Computed values

Task: estimate the r2SCAN+D4 result for AlB2N3 [P63mc, no. 186].
Answer: calculated band gap 4.48 eV

Task: estimate the mTASK result for HgZn6S7 [R3m].
Answer: hole effective mass mh* harmonically averaged over directions 0.677 mₑ

Task: estimate the optB88-vdW result for KLaO6Sn2 [I-42m, no. 121] (-2% equibiaxial strain in (001)).
Answer: calculated Eg^dir 1.804 eV

Q: What does HSE06 give for AlB2Ga2P5 [R3m, no. 160] (R3m atomic arrangement with 14% mixed pairs)?
A: The calculated band gap is 1.47 eV.

Task: estimate the HSE06 result for Ag4Ca5Pd [P4/mmm, no. 123] (+1% [100] uniaxial strain, lateral dimensions fixed).
Answer: mean density of states in a window of roughly ±0.2 eV centred on EF 0.464 states/eV per atom, strain energy 0.496 meV atom⁻¹ and σ (uniaxial, tension positive) 0.621 GPa

Task: estimate the GAM result for Au3GaSr [P4/nmm, no. 129].
Answer: calculated band gap 0.00 eV

Q: What does r2SCAN+rVV10 give for AgCu [P21/m, no. 11]?
A: The calculated band gap is 0.00 eV.

Q: What does r2SCAN give for C4OZr8 [P-4m2, no. 115]?
A: The lattice parameter along the a axis is 4.636 angstrom, the c is 9.584 angstrom, the theoretical density is 6.399 g cm⁻³ and the mean distance to the closest neighbouring atom is 2.278 angstrom.

Task: estimate the PBEsol+D3 result for davemaoite (CaO3Si) [Pm-3m, no. 221] (-4.5% [001] uniaxial strain, lateral dimensions fixed).
Answer: electron effective mass 0.58 mₑ

Q: What does PBEsol give for IrMn2N [P-6m2, no. 187]?
A: The enthalpy of formation is -0.41 eV atom⁻¹.

Q: What does PET-OMat-S (machine-learned potential) give for Rb2KNaCu2Sb2 [Pm]?
A: The lowest zone-center optical phonon frequency (negative if imaginary) is 43.42 cm^-1.

Q: What does MACE-MPA-0 (machine-learned potential) give for CoGe4Ni2 [R-3m, no. 166]?
A: The enthalpy of formation is -0.18 eV atom⁻¹.

Task: estimate the r2SCAN+D3(BJ) result for C2H6Zn [P21/c, no. 14].
Answer: electron effective mass 0.76 mₑ

Task: estimate the r2SCAN result for Pt3Se [Cmcm, no. 63] (at p = 12 GPa).
Answer: mean density of states in a window of roughly ±0.2 eV centred on EF 0.636 states/eV per atom

Q: What does PBEsol give for Ag4Cu3Ni2Sn3 [P3m1, no. 156]?
A: The mean density of states in a window of roughly ±0.4 eV centred on EF is 0.385 states/eV per atom.

Q: What does PBEsol give for Fe11MnNi2Pd2Pt4 [I4mm, no. 107]?
A: The magnetization M is 1.69 μ_B/atom.

Q: What does MACE-MPA-0 (machine-learned potential) give for CoTi2O4 [Fd-3m]?
A: The longitudinal wave velocity of the polycrystalline aggregate is 6.927 km/s, the polycrystalline transverse sound velocity is 3.158 km/s and the Debye temperature from elastic constants is 475.7 K.

Task: estimate the HSE06+D3(BJ) result for S6SnW2 [P3m1, no. 156] (-2% equibiaxial strain in (0001)).
Answer: calculated Eg^dir 1.852 eV

Q: What does r2SCAN+SOC give for AlH5Na2 [P4/mmm, no. 123]?
A: The average volume per atom is 12.1 Å³ per atom.

Task: estimate the rev-vdW-DF2 result for ClFe2IS2 [Pmm2, no. 25].
Answer: enthalpy of formation -0.52 eV atom⁻¹

Task: estimate the r2SCAN result for AgBaCl6 [R-3m, no. 166].
Answer: mean density of states in a window of roughly ±0.2 eV centred on EF 0.334 states/eV per atom

Q: What does r2SCAN give for P2Pd2Y [P4/nmm, no. 129]?
A: The enthalpy of formation is -0.96 eV atom⁻¹.

Q: What does rigid-ion Morse (force field) give for cubic BaO3Ti [Pm-3m, no. 221] (-2.4% biaxial strain parallel to (001), zero out-of-plane strain)?
A: The strain energy is 17.96 meV atom⁻¹ and the mean biaxial stress (tension positive) is -9.989 GPa.

Q: What does HSE06 give for AuCs3Ge4 [Pmmn, no. 59]?
A: The calculated Eg^dir is 1.496 eV.